DFT results

Within DFT-r2SCAN, chalcopyrite BeSnAs2 (I-42d) (at 300 K) is found to have a lattice thermal conductivity of 26 W/(m K), a lattice contribution to thermal conductivity in the isotopically pure limit of 28 W/(m K), a lattice thermal conductivity at a grain size of 100 nm of 8.8 W/(m K), a thermal diffusivity α (lattice only) of 16 mm²/s, a constant-volume heat capacity of 1.63 MJ/(m³ K) and an anharmonic phonon linewidth as a percentage of phonon frequency (weighted by heat capacity) of 0.27. Within DFT-r2SCAN, BaMn2As2 (barium manganese arsenide) (I4/mmm) (600 K) is found to have a lattice thermal conductivity of 1.8 W/(m K), a lattice contribution to thermal conductivity in the isotopically pure limit of 1.8 W/(m K), a lattice thermal conductivity at a grain size of 100 nm of 1.5 W/(m K), a thermal diffusivity α (lattice only) of 1.0 mm²/s, a constant-volume heat capacity of 1.75 MJ/(m³ K) and an anharmonic phonon linewidth as a percentage of phonon frequency (weighted by heat capacity) of 2.8. Within DFT-r2SCAN, Ti2Ru3As2 (R3m) (at 600 K) is found to have a lattice thermal conductivity κ_L in the a direction of 5.9 W/(m K), a phonon thermal conductivity along b of 5.9 W/(m K) and a phonon thermal conductivity parallel to c of 4.4 W/(m K). PdCaTe (P63/mmc) (300 K) was studied in DFT-r2SCAN, where its lattice thermal conductivity κ_L in the a direction equals 1.4 W/(m K), its phonon thermal conductivity along b equals 1.4 W/(m K) and its phonon thermal conductivity parallel to c equals 0.74 W/(m K). Within r2SCAN+rVV10, CaBi2S4 (Pnma) (at 300 K) is found to have a lattice thermal conductivity of 1.5 W/(m K), a lattice contribution to thermal conductivity in the isotopically pure limit of 1.5 W/(m K), a lattice thermal conductivity at a grain size of 100 nm of 1.2 W/(m K), a thermal diffusivity α (lattice only) of 0.98 mm²/s, a constant-volume heat capacity of 1.56 MJ/(m³ K) and an anharmonic phonon linewidth as a percentage of phonon frequency (weighted by heat capacity) of 4.1. NaMnSb (P4/nmm) (at 300 K) was studied in DFT-r2SCAN, where its lattice thermal conductivity κ_L in the a direction equals 4.1 W/(m K), its phonon thermal conductivity along b equals 4.1 W/(m K) and its phonon thermal conductivity parallel to c equals 1.8 W/(m K). Hf2Te (C2/m) (at 600 K) was studied in DFT-r2SCAN (remark: metallic, and in good metals electrons carry most of the heat; by r2SCAN, their part is 6.3 W/(m K) at 300 K; the lattice part leaves out scattering by electrons, so may be too high), where its lattice thermal conductivity κ_L in the a direction equals 1.4 W/(m K), its phonon thermal conductivity along b equals 2.1 W/(m K) and its phonon thermal conductivity parallel to c equals 1.6 W/(m K). HfZrS6 (Pm) (at 600 K) was studied in r2SCAN+rVV10, where its lattice thermal conductivity equals 5.2 W/(m K), its lattice contribution to thermal conductivity in the isotopically pure limit equals 5.2 W/(m K), its lattice thermal conductivity at a grain size of 100 nm equals 3.5 W/(m K), its thermal diffusivity α (lattice only) equals 2.7 mm²/s, its constant-volume heat capacity equals 1.94 MJ/(m³ K) and its anharmonic phonon linewidth as a percentage of phonon frequency (weighted by heat capacity) equals 3.1. Within r2SCAN+rVV10, 2H-WSe2 (P63/mmc) (at 600 K) is found to have a lattice thermal conductivity κ_L in the a direction of 28 W/(m K), a phonon thermal conductivity along b of 28 W/(m K) and a phonon thermal conductivity parallel to c of 1.1 W/(m K). Within DFT-r2SCAN, SrGeN2 (C2/c) (600 K) is found to have a lattice thermal conductivity κ_L in the a direction of 2.1 W/(m K), a phonon thermal conductivity along b of 2.1 W/(m K) and a phonon thermal conductivity parallel to c of 1.2 W/(m K). Within DFT-r2SCAN, 2H delafossite silver aluminium oxide (600 K) is found to have a lattice thermal conductivity κ_L in the a direction of 19 W/(m K), a phonon thermal conductivity along b of 19 W/(m K) and a phonon thermal conductivity parallel to c of 16 W/(m K). La2Hf2O5Te2 (I4/mmm) (at 300 K) was studied in r2SCAN+rVV10, where its lattice thermal conductivity κ_L in the a direction equals 9.6 W/(m K), its phonon thermal conductivity along b equals 9.6 W/(m K) and its phonon thermal conductivity parallel to c equals 2.4 W/(m K). Within DFT-r2SCAN, Ru7Mo (P-6m2) (600 K) (remark: metallic, and in good metals electrons carry most of the heat; by r2SCAN, their part is 56 W/(m K) at 300 K; the lattice part leaves out scattering by electrons, so may be too high) is found to have a lattice thermal conductivity of 14 W/(m K), a lattice contribution to thermal conductivity in the isotopically pure limit of 17 W/(m K), a lattice thermal conductivity at a grain size of 100 nm of 11 W/(m K), a thermal diffusivity α (lattice only) of 4.8 mm²/s, a constant-volume heat capacity of 2.96 MJ/(m³ K) and an anharmonic phonon linewidth as a percentage of phonon frequency (weighted by heat capacity) of 0.51. Within r2SCAN+U, Mg30ZnFeO32 (P4/mmm) (at 600 K) is found to have a lattice thermal conductivity κ_L in the a direction of 13 W/(m K), a phonon thermal conductivity along b of 13 W/(m K) and a phonon thermal conductivity parallel to c of 14 W/(m K). Within r2SCAN+U, CoSnO3 (R-3) (at 600 K) is found to have a lattice thermal conductivity of 5.1 W/(m K), a lattice contribution to thermal conductivity in the isotopically pure limit of 5.1 W/(m K), a lattice thermal conductivity at a grain size of 100 nm of 3.6 W/(m K), a thermal diffusivity α (lattice only) of 1.5 mm²/s, a constant-volume heat capacity of 3.38 MJ/(m³ K) and an anharmonic phonon linewidth as a percentage of phonon frequency (weighted by heat capacity) of 3.6. Within DFT-r2SCAN, Ni3Ti-type Pd3Ti (600 K) (remark: metallic, and in good metals electrons carry most of the heat; by r2SCAN, their part is 20 W/(m K) at 300 K; the lattice part leaves out scattering by electrons, so may be too high) is found to have a lattice thermal conductivity of 2.2 W/(m K), a lattice contribution to thermal conductivity in the isotopically pure limit of 2.2 W/(m K), a lattice thermal conductivity at a grain size of 100 nm of 2.0 W/(m K), a thermal diffusivity α (lattice only) of 0.78 mm²/s, a constant-volume heat capacity of 2.77 MJ/(m³ K) and an anharmonic phonon linewidth as a percentage of phonon frequency (weighted by heat capacity) of 3.2. GaMgON (Pca21) (300 K) was studied in DFT-r2SCAN, where its lattice thermal conductivity κ_L in the a direction equals 55 W/(m K), its phonon thermal conductivity along b equals 41 W/(m K) and its phonon thermal conductivity parallel to c equals 65 W/(m K). Al2Ge2O7 (C2/c) (300 K) was studied in DFT-r2SCAN, where its lattice thermal conductivity κ_L in the a direction equals 12 W/(m K), its phonon thermal conductivity along b equals 12 W/(m K) and its phonon thermal conductivity parallel to c equals 12 W/(m K). Sc2TeS2 (Immm) (at 300 K) was studied in r2SCAN+rVV10, where its lattice thermal conductivity equals 7.1 W/(m K), its lattice contribution to thermal conductivity in the isotopically pure limit equals 7.3 W/(m K), its lattice thermal conductivity at a grain size of 100 nm equals 4.2 W/(m K), its thermal diffusivity α (lattice only) equals 4.7 mm²/s, its constant-volume heat capacity equals 1.53 MJ/(m³ K) and its anharmonic phonon linewidth as a percentage of phonon frequency (weighted by heat capacity) equals 3.3. La8O8Te3Se (P4/mmm) (at 300 K) was studied in DFT-r2SCAN, where its lattice thermal conductivity equals 6.0 W/(m K), its lattice contribution to thermal conductivity in the isotopically pure limit equals 6.1 W/(m K), its lattice thermal conductivity at a grain size of 100 nm equals 4.7 W/(m K), its thermal diffusivity α (lattice only) equals 3.6 mm²/s, its constant-volume heat capacity equals 1.67 MJ/(m³ K) and its anharmonic phonon linewidth as a percentage of phonon frequency (weighted by heat capacity) equals 1.9. MnSrAsF (P4/nmm) (600 K) was studied in DFT-r2SCAN, where its lattice thermal conductivity equals 3.2 W/(m K), its lattice contribution to thermal conductivity in the isotopically pure limit equals 3.2 W/(m K), its lattice thermal conductivity at a grain size of 100 nm equals 2.4 W/(m K), its thermal diffusivity α (lattice only) equals 1.5 mm²/s, its constant-volume heat capacity equals 2.10 MJ/(m³ K) and its anharmonic phonon linewidth as a percentage of phonon frequency (weighted by heat capacity) equals 2.9. Ag2TiTeO6 (R3) (at 300 K) was studied in DFT-r2SCAN, where its lattice thermal conductivity equals 1.5 W/(m K), its lattice contribution to thermal conductivity in the isotopically pure limit equals 1.5 W/(m K), its lattice thermal conductivity at a grain size of 100 nm equals 1.4 W/(m K), its thermal diffusivity α (lattice only) equals 0.62 mm²/s, its constant-volume heat capacity equals 2.46 MJ/(m³ K) and its anharmonic phonon linewidth as a percentage of phonon frequency (weighted by heat capacity) equals 4.0. Within r2SCAN+rVV10, ZnSr2SbP (Cmc21) (600 K) is found to have a lattice thermal conductivity of 1.1 W/(m K), a lattice contribution to thermal conductivity in the isotopically pure limit of 1.1 W/(m K), a lattice thermal conductivity at a grain size of 100 nm of 0.92 W/(m K), a thermal diffusivity α (lattice only) of 0.78 mm²/s, a constant-volume heat capacity of 1.42 MJ/(m³ K) and an anharmonic phonon linewidth as a percentage of phonon frequency (weighted by heat capacity) of 3.8. VLa3O6 (Cmc21) (600 K) was studied in r2SCAN+U, where its lattice thermal conductivity κ_L in the a direction equals 1.6 W/(m K), its phonon thermal conductivity along b equals 1.4 W/(m K) and its phonon thermal conductivity parallel to c equals 1.9 W/(m K).